Ca3Pt4Ga2 (space group No. 12), (110)-oriented surface, 7.8 Å film; DFT-PBEsol (remark: doubtful); density of states within about 0.2 eV of the Fermi level 0.459 states/eV per atom
CaPtZn3 (space group No. 63), (110)-oriented surface, 10.3 Å film; DFT-HSE06; density of states within about 0.2 eV of the Fermi level 0.330 states/eV per atom
MgAu2ZnAl (space group No. 156), (11-20)-oriented surface, 8.9 Å film; DFT-r2SCAN (remark: doubtful); density of states within about 0.2 eV of the Fermi level 0.270 states/eV per atom
CoTi2Ge2 (space group No. 127), (100)-oriented surface, 9.1 Å film; DFT-PBEsol; density of states within about 0.2 eV of the Fermi level 0.582 states/eV per atom
TaIrNiZn (space group I-4m2); DFT-HSE06; density of states within about 0.2 eV of the Fermi level 0.055 states/eV per atom
Sc3Pt2, slab model of the (10-10) surface, about 12 Å thick; WC+SOC; density of states within about 0.2 eV of the Fermi level 0.806 states/eV per atom
Ti2Ru (space group No. 139); r2SCAN+rVV10; density of states within about 0.2 eV of the Fermi level 0.955 states/eV per atom; mean Fermi velocity 3.082 10⁵ m/s
Nb3Mo2Ru, slab model of the (010) surface, about 14 Å thick ({110} on the underlying cubic axes), with Ag for the outermost Ru; DFT-PBEsol; density of states within about 0.2 eV of the Fermi level 0.691 states/eV per atom